Within HISS, a substitutional Os impurity at the Hf site (Os_Hf) in baddeleyite-type HfO2 (M_tot = 1 μ_B at q = +3, M_tot = 2 μ_B at q = +2) (remark: the host itself traps this carrier about as well; this method missed its lab check) is found to have a (+3/+2) thermodynamic transition level above the valence band edge of 0.59 eV and a (+3/+2) thermodynamic transition level below the conduction band edge of 5.98 eV.
A substitutional K impurity at the C site (K_C) in 4H-SiC (P63mc) (site 2b, first coordination shell 4 × Si, average site–Si distance 1.88 Å) was studied in HSE06 (remark: a lower state may be missing; the host's gap may be too narrow), where its (+2/+1) thermodynamic transition level above the valence band edge equals 1.44 eV and its (+2/+1) thermodynamic transition level below the conduction band edge equals 1.70 eV.